anatase TiO₂ (space group I4₁/amd, #141), Ti-site Co (Co_Ti), charge +1, spin 1, about Cs symmetry, nucleus: Co with 6 O at 1.77 to 1.94 Å, part of the defect and with the most spin; DD-PBE0 on HSE06 geometries (remark: not checked against measurements; a lower, rearranged state exists); e²Qq/h (⁵⁹Co) -112 MHz
sinoite (Si₂N₂O), Si-site Co (Co_Si), charge 0, spin 5/2, about C1 symmetry, nucleus: Co with 1 O at 1.78 Å and 3 N at 1.81 to 1.84 Å, part of the defect and with the most spin; DD-PBE0 on HSE06 geometries (remark: not checked against measurements); e²Qq/h (⁵⁹Co) 50.7 MHz